compound, case, theory, "shortest Si–W distance between the molecule and the surface (Si in the molecule, W in the surface) [angstrom]", "shortest H–W distance between the molecule and the surface (H in the molecule, W in the surface) [angstrom]", largest relative Si–H bond length change (elongation) in the adsorbed molecule [%], sum of the Bader net atomic charges over the adsorbed molecule [e]
bare W(110), "(diisopropylamino)silane adsorbed, 1.13 nm² cell", r²SCAN+rVV10, 2.49, 1.80, 18, -0.64